r2SCAN run on ScIrAl (No. 62) finished: total magnetic moment per atom = 0.00 μB/atom
r2SCAN run on V36Rh17PdC18 (P-6m2) finished: total magnetic moment per atom = 0.00 μB/atom
r2SCAN run on Lu5Ga3 (No. 193) finished: total magnetic moment per atom = 0.00 μB/atom
r2SCAN run on HfTaN2 (No. 57) finished: total magnetic moment per atom = 0.00 μB/atom
r2SCAN run on TlCuSe2 (I-42d) finished: total magnetic moment per atom = 0.00 μB/atom
r2SCAN run on Na2Cr2O7 (P-1) finished: total magnetic moment per atom = 0.00 μB/atom
r2SCAN run on ThHfZr2C4 (No. 160) finished: total magnetic moment per atom = 0.00 μB/atom
r2SCAN+rVV10 run on LaBN2 (No. 2) finished: total magnetic moment per atom = 0.00 μB/atom
PBE0 run on LiY(SeO4)2 (No. 82) finished: total magnetic moment per atom = 0.00 μB/atom
r2SCANh run on ordered Mg0.125Zn0.875Sn2O5 (No. 42) finished: total magnetic moment per atom = 0.00 μB/atom
r2SCAN run on GdHgSn2 (No. 123) finished: total magnetic moment per atom = 0.00 μB/atom
HSE06 run on NaCa7V8O16 (No. 12) finished: total magnetic moment per atom = 0.16 μB/atom
r2SCAN+rVV10 run on Mn3WO6 (No. 148) finished: total magnetic moment per atom = 0.00 μB/atom
HSE06 run on Rb3InS3 (No. 12) finished: total magnetic moment per atom = 0.00 μB/atom
r2SCAN run on ScMg2Ni (No. 139) finished: total magnetic moment per atom = 0.00 μB/atom
r2SCANh run on NaCu7In8S16 (I-4) finished: total magnetic moment per atom = 0.00 μB/atom
r2SCAN+rVV10 run on Na2ZrTe3 (No. 12) finished: total magnetic moment per atom = 0.00 μB/atom
r2SCAN+rVV10 run on CaCdSi2P4 (No. 5) finished: total magnetic moment per atom = 0.00 μB/atom
HSE06 run on ZnInAsTe (No. 31) finished: total magnetic moment per atom = 0.00 μB/atom
r2SCAN+rVV10 run on Ba2Ni2Ga (No. 166) (remark: the magnetic order is undecided) finished: total magnetic moment per atom = 0.19 μB/atom
r2SCANh run on ordered AgGaTe0.125Se0.875S (No. 1) finished: total magnetic moment per atom = 0.00 μB/atom
r2SCAN run on Tb(SO3)F (P21/m) (remark: 4f moments left out) finished: total magnetic moment per atom = 0.00 μB/atom
r2SCAN run on RhIr3 (No. 187) finished: total magnetic moment per atom = 0.00 μB/atom
r2SCAN run on Sc3Al2B2 (Cmmm) finished: total magnetic moment per atom = 0.00 μB/atom
r2SCAN run on KPbF5 (No. 15) finished: total magnetic moment per atom = 0.00 μB/atom
r2SCAN+rVV10 run on Bi3AsTe6 (No. 11) finished: total magnetic moment per atom = 0.00 μB/atom
r2SCAN+rVV10 run on CaTeF6 (No. 225) finished: total magnetic moment per atom = 0.00 μB/atom
r2SCAN run on Lu2UO6 (Immm) finished: total magnetic moment per atom = 0.00 μB/atom
PBEsol run on ordered TiGe0.5Si1.5 (No. 20) finished: total magnetic moment per atom = 0.00 μB/atom
r2SCAN run on Pd9Tl2Sb (I4mm) finished: total magnetic moment per atom = 0.00 μB/atom
r2SCAN run on Zr5Se2S4 (No. 12) finished: total magnetic moment per atom = 0.00 μB/atom
r2SCAN run on WPd2 (No. 71) finished: total magnetic moment per atom = 0.00 μB/atom